Computed values

Crystal, Case, Functional, Remark, Initial-state chemical shift of the O 1s binding energy from its mean in the defect-free film [eV], Initial-state O 1s core-level binding energy shift relative to the same atom in the defect-free structure [eV]
amorphous gallium zinc oxide with an atomic Ga:Zn ratio of 5:1, "O atom (bonded to 2 Ga and 1 Zn; 3.13 Å from the defect) at an O vacancy (charge +2; the missing O was bonded to 3 Ga; nearest metals Ga at 1.7 Å, Ga at 2.4 Å, Ga at 2.7 Å, Ga at 2.9 Å and Ga at 3.2 Å)", r2SCAN, "not checked against measurements; a learned potential made the glass; without the cell's charged background, about 0.2 eV higher per unit of positive charge; with the core hole its sign may differ", -0.12, 0.12
amorphous In-Ga oxide (In:Ga = 1:2), "O atom (bonded to 1 In and 2 Ga; 2.96 Å from the defect) at an O vacancy with one H 3.6 Å away (charge -1; as H on metal; the missing O was bonded to 1 In and 2 Ga; the metals nearest to the vacant site are In at 1.5 Å, Ga at 1.7 Å, In at 2.5 Å, Ga at 3.0 Å and Ga at 3.3 Å)", r2SCAN, "not checked against measurements; a learned potential made the glass; metals trap two of the electrons, and in HSE06 such forms are almost never as stable as charge +1; without the cell's charged background, about 0.2 eV higher per unit of positive charge; with the core hole its sign may differ", -0.42, 0.20